Simulation summary

Within GGA-PBE, cubic perovskite CsCdCl3 is found to have a lowest optical phonon at the zone centre (negative if imaginary) of 47.62 cm⁻¹.

YTaO4 (Pmn2_1, No. 31) was studied in SevenNet-l3i5 (machine-learned potential), where its lowest optical phonon at the zone centre (negative if imaginary) equals 21.62 cm⁻¹.